Computed values

compound & case & method & remark & activation barrier from reactants adsorbed at infinite separation [eV] \\
\hline
the reaction Ru(dmpd)* + O* → Ru(CH3C(CH2)CC(CH2)CH3)* + OH* on Ru(10-11) & dmpd: 2,4-dimethylpentadienyl & optB88-vdW//rev-vdW-DF2 & the same calculation in rev-vdW-DF2 missed its lab check & 1.75 \\